Computed values

| compound | symmetry | functional | result |
|---|---|---|---|
| Fe7GaN2 | No. 225 | r²SCAN | EFG Vzz (Ga) 0.00 ×10²¹ V/m²; EFG Vzz (N) 0.00 ×10²¹ V/m² |
| CuHfPt2 | No. 139 | r²SCAN | D(EF) with spin-orbit interaction 0.36 per eV per atom; SOC-corrected cohesive energy 5.96 eV atom⁻¹ |
| AuCaLaSe3 | No. 11 | r2SCAN+rVV10 | abs(CQ) for La 5.66 MHz; highest nuclear quadrupole resonance frequency of lanthanum 1.21 MHz |
| Mg2O8V3 | No. 12 | r2SCAN+U shifted to the HSE06 gap | theoretical optical absorption onset relative to Eg 0.49 eV; direct optical absorption onset E_onset at 10 μm⁻¹ 2.91 eV; α at 589 nm (direct transitions only) 0.00 per μm; η_max of an ideal 0.5 μm thick solar cell (direct transitions only) 8.0 % |